When the reaction O-AlMe2* + MeOH → O-AlMe(OMe)* + CH4 (co-reactant's ligand exchange; following O-H* + AlMe3 → O-AlMe2* + CH4; the grafted Al is bonded to one O and one OH of the surface) on hydroxylated α-cristobalite SiO₂(101) (single silanols, 4.9 OH/nm²) (lateral cell size 1.63 nm²) is calculated with r2SCAN+rVV10, the equilibrium length of the product's newly created Al-O bond is 1.73 Å and the equilibrium length of the product's newly created H-O bond is 0.97 Å.

We ran r2SCAN+rVV10 on the reaction H2 → H* + H* (dissociative adsorption) on monoclinic HfO₂(1̄11), bare (lateral cell size 1.31 nm²) and found that its saddle-point distance R(H···O) of the bond formed in the reaction is 1.25 Å, its saddle-point distance R(H···Hf) of the bond formed in the reaction is 2.09 Å, its H-H distance at the transition state (a bond that the reaction breaks) is 1.03 Å and its lower bound on the magnitude of the unstable-mode frequency at the transition state is 939 cm^-1.